First-principles data

Q: What does r2SCAN+rVV10 give for AuTh₄Se₃ (I4/mmm)?
A: The bulk modulus is 105 GPa.

Task: estimate the Boltzmann equation in r2SCAN+rVV10 result for CuIn₂AsTe₂ (Cc) (temperature: 300).
Answer: mean lattice thermal conductivity in r2SCAN with dispersion forces at 300 K 6.6 W/(m K), lattice thermal conductivity in its worst direction at 300 K by the Boltzmann equation in r2SCAN 6.04 W/(m K), ratio of the best direction's lattice thermal conductivity to the worst's at 300 K by the Boltzmann equation in r2SCAN 1.15, mean width of the phonons, as a share of their frequency, at 300 K by the Boltzmann equation in r2SCAN 1.67 % and share of the lattice thermal conductivity that is tunnelling between modes at 300 K by the Boltzmann equation in r2SCAN 1.68 %

Task: estimate the the bands' velocities (r2SCAN, with PBEsol's spin-orbit correction) result for ordered Hf₀.₈Ti₀.₂C (R3̄m) (spin-orbit: if heavy).
Answer: plasma energy in r2SCAN 3.43 eV

Task: estimate the r2SCAN meta-GGA result for MgInGaTe₄ (I4̄).
Answer: density 4.90 g/cm³, energy above competing phases 3 meV/atom and cohesive energy 2.91 eV/atom

Task: estimate the r2SCAN meta-GGA result for the (1 1 0) Sr₂PdAl₂ surface (C2/c).
Answer: work function 2.54 eV

Task: estimate the HSE06, on the structure from r2SCAN result for Nd₃FeO₆ (Cmc2₁).
Answer: electronic permittivity 4.02

Q: What does r2SCAN meta-GGA give for Ac₂MnO₅ (Pnma)?
A: The calculated band gap is 2.80 eV.

Task: estimate the r2SCAN, with independent particles result for LaRhGa₂ (Cmcm).
Answer: film's extinction coefficient k at 193 nm 1.86, film's refractive index n at 193 nm 1.31 and thickness for an optical density of 3 at 193 nm 59 nm